| Formula | Case | Functional | Remark | Transition-state energy relative to the gas-phase reactant [eV] |
|---|---|---|---|---|
| elementary step acacH* → acac* + H* on the (0001) surface of ruthenium | Hacac: acetylacetone (enol), acac: acetylacetonate | RPBE//rev-vdW-DF2 | - | 0.82 |
| reaction O2* → 2 O* on Ir(111) precovered with 1.9 (MeCp) per nm² | 1.61 nm² surface supercell | optB88-vdW//rev-vdW-DF2 | the same calculation in rev-vdW-DF2 missed its lab check on clean surfaces' barriers; any barrier to entering the layer is left out | -1.74 |
| the reaction Al(hfac)I2* → Al(hfac)I* + I* on Al-terminated θ-CuAl2(001) | hfac: hexafluoroacetylacetonate | rev-vdW-DF2 | this method missed its lab check; an earlier saddle may be higher; the top lies below the separated reactants or products | -3.03 |
| reaction Al(acac)(CH3)2* → Al(acac)(CH3)* + CH3* on Rh(111) | acac: acetylacetonate | optB88-vdW//rev-vdW-DF2 | the same calculation in rev-vdW-DF2 missed its lab check | -2.04 |
| CH3CH2OH(a) → CH3CHOH(a) + H(a) on the Mo(110) surface with a preadsorbed bromine density of 5.3 atoms/nm² | 1.12 nm² surface supercell | rev-vdW-DF2 | this method missed its lab check on clean surfaces' barriers; the barrier may be too high, as the path starts above the reactants' lowest state; the layer rearranges into a higher form than its reference, and a lower one may exist; any barrier to entering the layer is left out | 0.15 |
| loss of one Br atom from adsorbed SiBr3CH3 to the surface, forming SiBr2CH3* and Br*, on Si-terminated MoSi2(112) in the tetragonal phase | - | RPBE//rev-vdW-DF2 | - | 1.07 |
| reaction Ru(EtCp)2* → Ru(cyclo[C(CHCH3)CHCHCHCH])(EtCp)* + H* on Ru/Si-terminated CsCl-type RuSi(110) | - | RPBE//rev-vdW-DF2 | the top lies below the separated reactants or products | 1.71 |
| the reaction SiCl3N(CH3)2* → SiCl2N(CH3)2* + Cl* on Si-terminated PtSi(011) (axes b < a < c) | - | RPBE//rev-vdW-DF2 | - | 1.12 |
| elementary step SiH2I2* → SiHI2* + H* over the silicon-terminated (021) facet of C49-phase TiSi2 (axis convention a < c < b) | - | RPBE//rev-vdW-DF2 | it probably has a faster way to split; the saddle is mainly another motion than the bond's breaking; further bonds break past the saddle | 0.62 |
| reaction Ni(CO)4* → Ni(CO)3* + CO* on Al/Ni-terminated NiAl(110) precovered with 3.2 CH3 per nm² | 0.94 nm² surface supercell | rev-vdW-DF2 | this method missed its lab check on clean surfaces' barriers | -1.76 |
| I dissociation step SiI3N(C(CH3)(NCH(CH3)2))(CH(CH3)2)(ad) → SiI2N(C(CH3)(NCH(CH3)2))(CH(CH3)2)(ad) + I(ad) on the Co/Si-terminated CoSi(100) slab | - | RPBE//rev-vdW-DF2 | only an estimate, as no saddle converged | -0.06 |
| decomposition of chemisorbed or physisorbed AlH2F to surface-bound AlHF and H on Al/Ir-terminated IrAl(110) | - | RPBE//rev-vdW-DF2 | - | -2.97 |